Relaxed structures from a DFT study of RuCp2 adsorbed on bare rutile GeO2(110)

They can include metastable forms and reference structures, such as a clean host or a free molecule. Learned potentials proposed many of the starting structures, and made any amorphous part.

A slab (C10Ge48H10O96Ru), relaxed in r2SCAN+rVV10 with the first 72 atoms held:
165
Lattice="10.6193 0 0 3.3333 10.0826 0 0 0 33" pbc="T T F"
O 6.471 0.84 5
O 8.796 2.521 5
O 11.121 4.201 5
O 2.828 5.881 5
O 5.153 7.562 5
O 7.479 9.242 5
Ge 5.308 0 6.067
Ge 7.633 1.681 6.067
Ge 9.959 3.361 6.067
Ge 12.284 5.041 6.067
Ge 3.99 6.722 6.067
Ge 6.316 8.402 6.067
O 8.778 0.096 6.162
O 4.163 1.584 6.163
O 11.103 1.776 6.162
O 6.489 3.264 6.163
O 2.809 3.457 6.162
O 8.814 4.944 6.163
O 5.135 5.137 6.162
O 11.139 6.625 6.163
O 7.46 6.818 6.162
O 2.846 8.305 6.163
O 9.786 8.498 6.162
O 5.171 9.986 6.163
Ge 10.618 0 6.459
Ge 2.324 1.68 6.459
Ge 4.649 3.361 6.459
Ge 6.975 5.041 6.459
Ge 9.3 6.722 6.459
Ge 11.626 8.402 6.459
O 6.47 0.84 7.44
O 8.796 2.52 7.44
O 11.121 4.2 7.44
O 2.827 5.881 7.44
O 5.153 7.561 7.44
O 7.478 9.242 7.44
O 10.617 0 8.256
O 2.323 1.68 8.256
O 4.649 3.361 8.256
O 6.974 5.041 8.256
O 9.299 6.722 8.256
O 11.625 8.402 8.256
Ge 6.47 0.84 9.282
Ge 8.795 2.52 9.282
Ge 11.121 4.2 9.282
Ge 2.827 5.881 9.282
Ge 5.152 7.561 9.282
Ge 7.478 9.242 9.282
O 8.347 0.692 9.391
O 4.593 0.988 9.39
O 10.672 2.372 9.391
O 6.918 2.668 9.39
O 2.378 4.053 9.391
O 9.244 4.349 9.39
O 4.704 5.733 9.391
O 11.569 6.029 9.39
O 7.029 7.413 9.391
O 3.276 7.71 9.39
O 9.355 9.094 9.391
O 5.601 9.39 9.39
Ge 1.161 0.84 9.512
Ge 3.486 2.52 9.512
Ge 5.811 4.201 9.512
Ge 8.137 5.881 9.512
Ge 10.462 7.562 9.512
Ge 12.788 9.242 9.512
O 10.617 -0.001 10.677
O 2.323 1.68 10.677
O 4.649 3.36 10.677
O 6.974 5.041 10.677
O 9.3 6.721 10.677
O 11.625 8.402 10.677
O 2.828 5.88 11.241
O 5.153 7.561 11.248
O 7.478 9.241 11.242
O 6.489 0.852 11.252
O 8.796 2.519 11.276
O 11.103 4.186 11.251
Ge 5.316 0.005 12.386
Ge 12.275 5.034 12.384
Ge 3.989 6.719 12.408
Ge 6.317 8.402 12.409
O 4.199 1.533 12.527
Ge 7.654 1.696 12.472
O 6.518 3.219 12.547
Ge 9.936 3.344 12.473
O 2.773 3.506 12.531
O 8.846 4.901 12.548
O 5.094 5.19 12.534
O 11.175 6.575 12.525
O 7.421 6.872 12.534
O 2.884 8.25 12.529
O 9.749 8.548 12.53
O 5.211 9.931 12.53
O 8.745 0.138 12.551
Ge 2.326 1.678 12.637
O 11.073 1.82 12.552
Ge 4.647 3.36 12.636
Ge 6.975 5.04 12.642
Ge 9.3 6.723 12.636
Ge 11.625 8.398 12.63
Ge 13.951 10.081 12.635
O 6.446 0.828 13.649
O 11.142 4.219 13.646
O 2.827 5.881 13.659
O 5.152 7.562 13.668
O 7.476 9.243 13.661
O 8.792 2.521 13.755
O 2.352 1.661 14.486
O 4.631 3.367 14.486
O 6.961 5.057 14.484
O 9.297 6.742 14.484
O 11.631 8.371 14.479
O 3.35 10.054 14.479
Ge 6.458 0.828 15.427
Ge 11.133 4.21 15.425
Ge 2.834 5.884 15.448
Ge 5.155 7.559 15.456
Ge 7.471 9.235 15.45
O 8.268 0.683 15.688
O 10.702 2.44 15.667
Ge 8.801 2.519 15.739
O 6.899 2.589 15.715
O 9.323 4.348 15.695
Ge 1.158 0.859 15.82
O 4.62 0.924 15.772
O 2.352 4.111 15.763
Ge 5.816 4.182 15.823
O 4.67 5.785 15.77
Ge 8.157 5.869 15.836
O 11.62 5.984 15.762
O 6.989 7.462 15.771
Ge 10.459 7.557 15.847
O 3.318 7.661 15.774
O 9.308 9.136 15.758
Ge 12.771 9.246 15.8
O 5.631 9.336 15.78
Ge 3.487 2.518 15.856
O 10.578 0.041 16.904
O 2.314 1.682 16.936
O 4.652 3.361 16.934
O 6.993 5.011 16.909
O 9.298 6.727 16.934
O 11.634 8.397 16.923
C 8.879 2.541 17.806
H 9.016 1.351 17.867
H 11.076 2.925 18.251
H 6.681 2.696 18.383
C 10.043 3.07 18.546
C 7.713 2.902 18.632
H 12.335 8.883 18.887
Ru 9.037 1.575 19.749
C 9.582 3.72 19.708
C 8.158 3.614 19.759
C 12.455 9.462 19.794
H 4.031 9.867 19.85
C 13.678 10.001 20.296
H 10.205 4.204 20.444
H 7.524 4.016 20.534
H 10.345 9.659 20.495
C 11.388 9.898 20.63
C 10.032 0.696 21.453
C 8.614 0.639 21.655
H 10.736 1.24 22.062
H 8.066 1.131 22.444

A slab (C10Ge48H10O96Ru), relaxed in r2SCAN+rVV10 with the first 72 atoms held:
165
Lattice="10.6193 0 0 3.3333 10.0826 0 0 0 33" pbc="T T F"
O 6.471 0.84 5
O 8.796 2.521 5
O 11.121 4.201 5
O 2.828 5.881 5
O 5.153 7.562 5
O 7.479 9.242 5
Ge 5.308 0 6.067
Ge 7.633 1.681 6.067
Ge 9.959 3.361 6.067
Ge 12.284 5.041 6.067
Ge 3.99 6.722 6.067
Ge 6.316 8.402 6.067
O 8.778 0.096 6.162
O 4.163 1.584 6.163
O 11.103 1.776 6.162
O 6.489 3.264 6.163
O 2.809 3.457 6.162
O 8.814 4.944 6.163
O 5.135 5.137 6.162
O 11.139 6.625 6.163
O 7.46 6.818 6.162
O 2.846 8.305 6.163
O 9.786 8.498 6.162
O 5.171 9.986 6.163
Ge 10.618 0 6.459
Ge 2.324 1.68 6.459
Ge 4.649 3.361 6.459
Ge 6.975 5.041 6.459
Ge 9.3 6.722 6.459
Ge 11.626 8.402 6.459
O 6.47 0.84 7.44
O 8.796 2.52 7.44
O 11.121 4.2 7.44
O 2.827 5.881 7.44
O 5.153 7.561 7.44
O 7.478 9.242 7.44
O 10.617 0 8.256
O 2.323 1.68 8.256
O 4.649 3.361 8.256
O 6.974 5.041 8.256
O 9.299 6.722 8.256
O 11.625 8.402 8.256
Ge 6.47 0.84 9.282
Ge 8.795 2.52 9.282
Ge 11.121 4.2 9.282
Ge 2.827 5.881 9.282
Ge 5.152 7.561 9.282
Ge 7.478 9.242 9.282
O 8.347 0.692 9.391
O 4.593 0.988 9.39
O 10.672 2.372 9.391
O 6.918 2.668 9.39
O 2.378 4.053 9.391
O 9.244 4.349 9.39
O 4.704 5.733 9.391
O 11.569 6.029 9.39
O 7.029 7.413 9.391
O 3.276 7.71 9.39
O 9.355 9.094 9.391
O 5.601 9.39 9.39
Ge 1.161 0.84 9.512
Ge 3.486 2.52 9.512
Ge 5.811 4.201 9.512
Ge 8.137 5.881 9.512
Ge 10.462 7.562 9.512
Ge 12.788 9.242 9.512
O 10.617 -0.001 10.677
O 2.323 1.68 10.677
O 4.649 3.36 10.677
O 6.974 5.041 10.677
O 9.3 6.721 10.677
O 11.625 8.402 10.677
O 6.471 0.837 11.242
O 8.797 2.518 11.248
O 11.122 4.199 11.242
O 2.847 5.893 11.251
O 5.154 7.56 11.277
O 7.461 9.226 11.252
Ge 7.632 1.677 12.408
Ge 9.961 3.36 12.409
Ge 1.673 5.046 12.384
Ge 8.632 10.075 12.386
O 8.738 0.149 12.535
O 4.199 1.532 12.524
O 11.065 1.83 12.536
O 6.528 3.207 12.527
O 2.773 3.506 12.532
O 8.855 4.889 12.528
O 11.176 6.574 12.525
Ge 4.013 6.737 12.473
O 2.876 8.26 12.546
Ge 6.294 8.385 12.474
O 9.75 8.547 12.533
O 5.204 9.942 12.547
Ge 2.324 1.68 12.638
Ge 4.65 3.356 12.63
Ge 6.976 5.039 12.634
O 5.103 5.179 12.551
Ge 9.303 6.719 12.635
O 7.431 6.861 12.552
Ge 11.624 8.401 12.635
Ge 3.333 10.08 12.641
O 2.802 5.87 13.647
O 6.47 0.841 13.66
O 8.795 2.521 13.668
O 11.12 4.202 13.661
O 7.498 9.261 13.65
O 5.151 7.564 13.757
O 10.609 0.013 14.484
O 2.325 1.696 14.487
O 4.659 3.324 14.478
O 6.996 5.009 14.476
O 9.33 6.701 14.484
O 11.609 8.406 14.485
Ge 6.479 0.841 15.448
Ge 11.116 4.193 15.449
Ge 2.816 5.869 15.425
Ge 7.492 9.249 15.43
Ge 8.8 2.516 15.455
O 4.627 5.72 15.673
O 7.061 7.479 15.671
O 3.258 7.628 15.715
Ge 5.161 7.555 15.745
O 5.684 9.386 15.715
O 8.316 0.742 15.766
Ge 1.184 0.828 15.839
O 4.647 0.94 15.767
O 10.635 2.419 15.769
Ge 3.488 2.515 15.849
O 6.963 2.617 15.779
O 2.333 4.094 15.758
Ge 5.796 4.203 15.799
O 9.277 4.292 15.779
Ge 8.139 5.897 15.816
O 11.598 5.964 15.771
O 9.331 9.151 15.762
Ge 12.795 9.223 15.819
Ge 10.466 7.559 15.856
O 2.323 1.69 16.937
O 4.659 3.36 16.926
O 6.938 5.082 16.898
O 9.294 6.721 16.934
O 11.632 8.403 16.933
O 3.35 10.054 16.909
H 5.258 6.334 17.849
C 5.208 7.541 17.812
H 7.411 7.747 18.332
H 3.009 7.824 18.337
C 6.383 7.949 18.608
C 4.044 7.951 18.619
H 6.354 3.937 18.962
H 3.696 4.04 19.217
Ru 5.212 6.479 19.713
C 5.828 4.383 19.791
C 4.503 8.578 19.791
C 5.933 8.578 19.785
C 4.398 4.466 19.918
H 3.876 8.988 20.567
H 6.565 8.977 20.564
C 6.412 5.059 20.892
C 4.108 5.198 21.102
H 7.468 5.194 21.065
H 3.126 5.445 21.473
C 5.352 5.584 21.695
H 5.468 6.17 22.594

A slab (C10Ge48H10O96Ru), relaxed in r2SCAN+rVV10 with the first 72 atoms held:
165
Lattice="10.6193 0 0 3.3333 10.0826 0 0 0 33" pbc="T T F"
O 6.471 0.84 5
O 8.796 2.521 5
O 11.121 4.201 5
O 2.828 5.881 5
O 5.153 7.562 5
O 7.479 9.242 5
Ge 5.308 0 6.067
Ge 7.633 1.681 6.067
Ge 9.959 3.361 6.067
Ge 12.284 5.041 6.067
Ge 3.99 6.722 6.067
Ge 6.316 8.402 6.067
O 8.778 0.096 6.162
O 4.163 1.584 6.163
O 11.103 1.776 6.162
O 6.489 3.264 6.163
O 2.809 3.457 6.162
O 8.814 4.944 6.163
O 5.135 5.137 6.162
O 11.139 6.625 6.163
O 7.46 6.818 6.162
O 2.846 8.305 6.163
O 9.786 8.498 6.162
O 5.171 9.986 6.163
Ge 10.618 0 6.459
Ge 2.324 1.68 6.459
Ge 4.649 3.361 6.459
Ge 6.975 5.041 6.459
Ge 9.3 6.722 6.459
Ge 11.626 8.402 6.459
O 6.47 0.84 7.44
O 8.796 2.52 7.44
O 11.121 4.2 7.44
O 2.827 5.881 7.44
O 5.153 7.561 7.44
O 7.478 9.242 7.44
O 10.617 0 8.256
O 2.323 1.68 8.256
O 4.649 3.361 8.256
O 6.974 5.041 8.256
O 9.299 6.722 8.256
O 11.625 8.402 8.256
Ge 6.47 0.84 9.282
Ge 8.795 2.52 9.282
Ge 11.121 4.2 9.282
Ge 2.827 5.881 9.282
Ge 5.152 7.561 9.282
Ge 7.478 9.242 9.282
O 8.347 0.692 9.391
O 4.593 0.988 9.39
O 10.672 2.372 9.391
O 6.918 2.668 9.39
O 2.378 4.053 9.391
O 9.244 4.349 9.39
O 4.704 5.733 9.391
O 11.569 6.029 9.39
O 7.029 7.413 9.391
O 3.276 7.71 9.39
O 9.355 9.094 9.391
O 5.601 9.39 9.39
Ge 1.161 0.84 9.512
Ge 3.486 2.52 9.512
Ge 5.811 4.201 9.512
Ge 8.137 5.881 9.512
Ge 10.462 7.562 9.512
Ge 12.788 9.242 9.512
O 10.617 -0.001 10.677
O 2.323 1.68 10.677
O 4.649 3.36 10.677
O 6.974 5.041 10.677
O 9.3 6.721 10.677
O 11.625 8.402 10.677
O 2.828 5.88 11.242
O 5.153 7.56 11.248
O 7.479 9.24 11.241
O 6.49 0.851 11.25
O 8.796 2.519 11.276
O 11.104 4.186 11.252
Ge 5.316 0.005 12.383
Ge 12.275 5.035 12.386
Ge 3.989 6.719 12.409
Ge 6.317 8.401 12.408
O 4.199 1.533 12.525
Ge 7.655 1.696 12.473
O 6.519 3.219 12.547
Ge 9.936 3.345 12.472
O 2.773 3.507 12.53
O 8.847 4.901 12.547
O 5.095 5.19 12.534
O 11.176 6.574 12.526
O 7.422 6.872 12.534
O 2.884 8.25 12.53
O 9.75 8.547 12.532
O 5.211 9.931 12.529
O 8.746 0.138 12.553
Ge 2.326 1.678 12.631
O 11.073 1.82 12.551
Ge 4.647 3.36 12.636
Ge 6.975 5.039 12.642
Ge 9.3 6.722 12.636
Ge 11.626 8.397 12.636
Ge 3.332 10.081 12.635
O 6.445 0.826 13.646
O 11.139 4.219 13.65
O 2.826 5.882 13.661
O 5.152 7.562 13.668
O 7.477 9.242 13.659
O 8.796 2.524 13.755
O 2.35 1.663 14.479
O 4.63 3.368 14.483
O 6.964 5.057 14.484
O 9.3 6.738 14.486
O 11.634 8.366 14.485
O 3.353 10.054 14.479
Ge 6.457 0.83 15.424
Ge 11.136 4.207 15.428
Ge 7.473 9.235 15.447
Ge 2.836 5.884 15.451
Ge 5.154 7.558 15.456
O 8.274 0.683 15.661
O 10.706 2.442 15.689
Ge 8.795 2.513 15.739
O 6.894 2.592 15.695
O 9.326 4.34 15.72
Ge 1.162 0.855 15.802
O 4.621 0.924 15.762
Ge 3.492 2.521 15.846
O 2.353 4.109 15.758
Ge 5.817 4.176 15.836
O 4.671 5.785 15.77
Ge 8.153 5.87 15.823
O 11.622 5.982 15.773
O 6.991 7.461 15.769
O 3.318 7.662 15.78
O 9.308 9.136 15.762
Ge 12.771 9.248 15.818
O 5.634 9.334 15.775
Ge 10.464 7.558 15.856
O 10.59 0.048 16.904
O 2.326 1.669 16.923
O 4.644 3.362 16.933
O 6.996 5.013 16.909
O 9.297 6.718 16.935
O 11.626 8.411 16.935
C 8.741 2.436 17.806
H 9.836 1.95 17.87
H 7.714 0.45 18.226
H 9.248 4.572 18.408
C 7.883 1.476 18.531
C 8.74 3.649 18.644
H 1.678 1.291 18.905
Ru 9.602 1.973 19.749
C 7.394 2.099 19.696
H 3.405 9.373 19.724
C 1.07 1.289 19.803
C 7.92 3.425 19.764
C 0.203 0.235 20.229
H 6.74 1.642 20.424
H 7.722 4.142 20.546
H 1.444 3.328 20.631
C 0.926 2.385 20.7
C 10.138 0.683 21.398
C 10.577 2.018 21.684
H 9.407 0.123 21.961
H 10.237 2.636 22.501
